First-principles data

FeOs2O6 (No. 12) / r2SCAN+U / compression modulus: 231 GPa
Tl2ZrS3 (No. 11) / r2SCAN+rVV10 / E_form: -1.18 eV atom⁻¹
ordered MgTe0.5Se0.5 (No. 65) / HSE06+D3 / average volume per atom: 29.6 Å^3/atom
antifluorite dicalcium silicide, compare: structure / PBE against the same structure / PBE energy above the lower-lying structure in the trial's report: 14 meV/atom